Crystal  System  Method  Remark  Result
amorphous In-Zn oxide (In:Zn = 1:2)  O atom (neighbours Zn at 1.96 Å (which has 4 O), Zn at 1.97 Å (4 O), Zn at 2.01 Å (4 O), Zn at 2.02 Å (4 O); 2.6 Å from the defect) at interstitial H (charge 0; as H on metal; nearest metals Zn at 1.7 Å, In at 2.4 Å, Zn at 2.8 Å, In at 2.9 Å and Zn at 3.1 Å)  LAK on r²SCAN geometries  a learned potential made the glass; the structure isn't a minimum in HSE06; this form is never the stable one in HSE06  local s spin magnetization inside the PAW sphere 0.003 electrons; np↑ − np↓ within the atomic PAW sphere 0.088 electrons
a-InGaZnO (In:Ga:Zn = 1:4:1)  Ga atom (neighbours O at 1.81, 1.88, 1.90 and 1.95 Å; nearest metal Ga at 2.75 Å; 2.08 Å from the defect) at an O vacancy (charge +1; the missing O was bonded to 3 Ga; nearest metals Ga at 1.7 Å, Ga at 2.0 Å, Ga at 2.1 Å, Ga at 2.8 Å and Ga at 3.4 Å)  r2SCAN  a learned potential made the glass; this form is never the stable one in HSE06  local s spin magnetization inside the PAW sphere 0.004 electrons; np↑ − np↓ within the atomic PAW sphere 0.004 electrons; d spin density integrated over the atom's PAW sphere 0.005 electrons
In-Ga-O in the amorphous phase (In:Ga at. ratio 1:2)  In atom (neighbours O at 2.01, 2.03, 2.05, 2.27 and 2.31 Å; nearest metal Ga at 3.00 Å; 5.1 Å from the defect) at an O vacancy (charge +1; the missing O was bonded to 3 Ga; nearest metals Ga at 1.8 Å, Ga at 2.0 Å, Ga at 2.2 Å, In at 3.3 Å and Ga at 3.4 Å)  LAK on r²SCAN geometries  a learned potential made the glass; this form is never the stable one in HSE06  local s spin magnetization inside the PAW sphere 0.001 electrons; np↑ − np↓ within the atomic PAW sphere 0.001 electrons; d spin density integrated over the atom's PAW sphere 0.001 electrons
Ga-Zn-O in the amorphous phase (Ga:Zn at. ratio 5:1)  Ga atom (neighbours O at 1.85, 1.89 and 1.91 Å; nearest metal Ga at 3.04 Å; 1.89 Å from the defect) with the most spin in its sphere at an O vacancy (charge +1; the missing O was bonded to 2 Ga and 1 Zn; nearest metals Ga at 1.9 Å, Ga at 2.0 Å, Zn at 2.5 Å, Ga at 3.0 Å and Ga at 3.2 Å)  r2SCAN  a learned potential made the glass; this form is never the stable one in HSE06  local s spin magnetization inside the PAW sphere 0.100 electrons; np↑ − np↓ within the atomic PAW sphere 0.085 electrons; d spin density integrated over the atom's PAW sphere 0.015 electrons
Ga-Zn-O in the amorphous phase (Ga:Zn at. ratio 1:5)  Ga atom (neighbours O at 1.87, 1.95 and 1.97 Å; H at 1.77 Å; nearest metal Zn at 2.71 Å; 1.63 Å from the defect) with the most spin in its sphere at an O vacancy holding one H (charge 0; as H on metal; the missing O was bonded to 1 Ga and 3 Zn; nearest metals Ga at 1.6 Å, Zn at 2.0 Å, Zn at 2.1 Å, Zn at 2.8 Å and Ga at 3.2 Å)  r2SCAN  a learned potential made the glass; this form is never the stable one in HSE06  local s spin magnetization inside the PAW sphere 0.061 electrons; np↑ − np↓ within the atomic PAW sphere 0.070 electrons; d spin density integrated over the atom's PAW sphere 0.013 electrons
a-InGaZnO₄ model prepared by cooling at 3 K/ps  O atom (neighbours Ga at 1.85 Å (which has 4 O), Ga at 1.96 Å (4 O), In at 2.17 Å (6 O); 2.79 Å from the defect) at an O vacancy (charge +1; the missing O was bonded to 1 Ga and 2 Zn; nearest metals Ga at 1.5 Å, Zn at 2.0 Å, Zn at 2.0 Å, Ga at 2.9 Å and Ga at 3.0 Å)  HSE06 on r²SCAN geometries  a learned potential made the glass; this form is never the stable one in HSE06  local s spin magnetization inside the PAW sphere 0.004 electrons; np↑ − np↓ within the atomic PAW sphere 0.048 electrons
a-InGaZnO (In:Ga:Zn = 1:2:1)  In atom (neighbours O at 2.13, 2.15, 2.16, 2.19, 2.20 and 2.26 Å; nearest metal Zn at 2.90 Å; 5.13 Å from the defect) at an O vacancy holding one H (charge 0; as H on metal; the missing O was bonded to 1 In and 2 Ga; nearest metals In at 1.5 Å, Ga at 1.8 Å, Zn at 2.3 Å, Ga at 2.8 Å and Zn at 3.7 Å)  LAK on r²SCAN geometries  a learned potential made the glass; this form is never the stable one in HSE06  local s spin magnetization inside the PAW sphere 0.002 electrons; np↑ − np↓ within the atomic PAW sphere 0.002 electrons; d spin density integrated over the atom's PAW sphere 0.001 electrons
a-InGaZnO (In:Ga:Zn = 1:1:4)  In atom (neighbours O at 2.10, 2.14, 2.15, 2.16 and 2.36 Å; nearest metal In at 3.23 Å; 3.93 Å from the defect) at an O vacancy holding one H (charge 0; as H on metal; the missing O was bonded to 2 In and 2 Zn; nearest metals In at 1.9 Å, In at 2.2 Å, Zn at 2.3 Å, Zn at 2.5 Å and In at 3.5 Å)  r2SCAN  a learned potential made the glass; it may ionize in a larger cell; this form is never the stable one in HSE06  local s spin magnetization inside the PAW sphere 0.002 electrons; np↑ − np↓ within the atomic PAW sphere 0.000 electrons; d spin density integrated over the atom's PAW sphere 0.000 electrons
a-InGaZnO (In:Ga:Zn = 1:3:2)  Ga atom (neighbours O at 1.82, 1.83, 1.87 and 1.88 Å; nearest metal Ga at 2.91 Å; 4.63 Å from the defect) at an O vacancy (charge +1; the missing O was bonded to 3 Ga; nearest metals Ga at 1.9 Å, Ga at 1.9 Å, Ga at 2.1 Å, Ga at 3.5 Å and Ga at 3.6 Å)  r2SCAN  a learned potential made the glass; this form is never the stable one in HSE06  local s spin magnetization inside the PAW sphere 0.003 electrons; np↑ − np↓ within the atomic PAW sphere 0.002 electrons; d spin density integrated over the atom's PAW sphere 0.001 electrons
a-InGaZnO (In:Ga:Zn = 2:3:1)  In atom (neighbours O at 2.08, 2.11, 2.18, 2.18 and 2.49 Å; nearest metal Ga at 3.20 Å; 5.49 Å from the defect) at an O vacancy (charge +1; the missing O was bonded to 1 In and 2 Ga; nearest metals Ga at 1.8 Å, In at 2.1 Å, Ga at 2.6 Å, Ga at 3.4 Å and Ga at 3.7 Å)  r2SCAN  a learned potential made the glass; this form is never the stable one in HSE06  local s spin magnetization inside the PAW sphere 0.002 electrons; np↑ − np↓ within the atomic PAW sphere 0.001 electrons; d spin density integrated over the atom's PAW sphere 0.000 electrons
a-InGaZnO (In:Ga:Zn = 3:1:1)  In atom (neighbours O at 2.04, 2.06, 2.12 and 2.21 Å; H at 1.89 Å; nearest metal Zn at 3.01 Å; 1.89 Å from the defect) at interstitial H (charge 0; as H on metal; nearest metals Zn at 1.7 Å, In at 1.9 Å, In at 3.4 Å, In at 3.5 Å and Zn at 3.6 Å)  LAK on r²SCAN geometries  a learned potential made the glass; the structure isn't a minimum in HSE06; this form is never the stable one in HSE06  local s spin magnetization inside the PAW sphere -0.001 electrons; np↑ − np↓ within the atomic PAW sphere 0.010 electrons; d spin density integrated over the atom's PAW sphere 0.014 electrons
In-Ga-O in the amorphous phase (In:Ga at. ratio 1:1)  In atom (neighbours O at 2.07, 2.10, 2.10, 2.16 and 2.26 Å; nearest metal In at 3.17 Å; 5.02 Å from the defect) at an O vacancy (charge +1; the missing O was bonded to 1 In and 2 Ga; nearest metals In at 1.5 Å, Ga at 1.8 Å, Ga at 3.5 Å, Ga at 3.5 Å and In at 3.5 Å)  HSE06 on r²SCAN geometries  a learned potential made the glass; this form is never the stable one in HSE06  local s spin magnetization inside the PAW sphere 0.002 electrons; np↑ − np↓ within the atomic PAW sphere 0.002 electrons; d spin density integrated over the atom's PAW sphere 0.001 electrons
Ga-Zn-O in the amorphous phase (Ga:Zn at. ratio 1:1)  Zn atom (neighbours O at 1.91, 1.96, 1.99 and 2.17 Å; nearest metal Ga at 2.85 Å; 4.55 Å from the defect) at an O vacancy (charge +1; the missing O was bonded to 2 Ga and 1 Zn; nearest metals Ga at 1.8 Å, Zn at 2.5 Å, Ga at 2.7 Å, Zn at 3.6 Å and Ga at 3.7 Å)  r2SCAN  a learned potential made the glass; this form is never the stable one in HSE06  local s spin magnetization inside the PAW sphere 0.003 electrons; np↑ − np↓ within the atomic PAW sphere 0.002 electrons; d spin density integrated over the atom's PAW sphere 0.000 electrons
In-Ga-O in the amorphous phase (In:Ga at. ratio 2:1)  In atom (neighbours O at 2.00, 2.07, 2.12, 2.15, 2.34 and 2.45 Å; nearest metal In at 2.96 Å; 5.21 Å from the defect) at an O vacancy (charge +1; the missing O was bonded to 2 In and 1 Ga; nearest metals Ga at 1.8 Å, In at 2.2 Å, In at 2.6 Å, In at 3.2 Å and In at 3.4 Å)  LAK on r²SCAN geometries  a learned potential made the glass; it may ionize in a larger cell; this form is never the stable one in HSE06  local s spin magnetization inside the PAW sphere 0.003 electrons; np↑ − np↓ within the atomic PAW sphere 0.002 electrons; d spin density integrated over the atom's PAW sphere 0.001 electrons
amorphous In-Ga-Zn oxide (In:Ga:Zn = 1:3:6)  O atom (neighbours Zn at 1.83 Å (which has 2 O), Zn at 1.92 Å (4 O), Zn at 2.00 Å (4 O), Zn at 2.48 Å (4 O); 4.19 Å from the defect) at an O vacancy holding one H (charge 0; as H on metal; the missing O was bonded to 2 Ga and 1 Zn; nearest metals Ga at 1.8 Å, Zn at 2.0 Å, Ga at 2.4 Å, Zn at 2.5 Å and Zn at 3.1 Å)  HSE06 on r²SCAN geometries  a learned potential made the glass; it may ionize in a larger cell; this form is never the stable one in HSE06  local s spin magnetization inside the PAW sphere 0.006 electrons; np↑ − np↓ within the atomic PAW sphere 0.051 electrons
a-Ga₂O₃  Ga atom (neighbours O at 1.81, 1.83, 1.86 and 1.91 Å; nearest metal Ga at 3.02 Å; 2.25 Å from the defect) at an O vacancy (charge +1; the missing O was bonded to 3 Ga; nearest metals Ga at 1.9 Å, Ga at 2.3 Å, Ga at 2.5 Å, Ga at 2.7 Å and Ga at 2.9 Å)  HSE06 on r²SCAN geometries  a learned potential made the glass; the structure isn't a minimum in HSE06; this form is never the stable one in HSE06  local s spin magnetization inside the PAW sphere 0.002 electrons; np↑ − np↓ within the atomic PAW sphere 0.002 electrons; d spin density integrated over the atom's PAW sphere 0.002 electrons